Computed values

monoclinic HfO2 [P2_1/c], (Ti_Hf + Sc_Hf) complex, defect charge of -1 by r2SCAN meta-GGA → Bader charge of O (one atom 2.9 Å from the defect's centre, the higher in value of 2 sorts there) -1.29 e, Bader charge of O (one atom 3.0 Å from the defect's centre) -1.33 e, Bader charge of Hf (one atom 3.1 Å from the defect's centre) 2.65 e, Bader charge of O (one atom 3.2 Å from the defect's centre) -1.33 e, Bader charge of O (one atom 3.6 Å from the defect's centre) -1.33 e, Bader charge of O (one atom 3.8 Å from the defect's centre) -1.35 e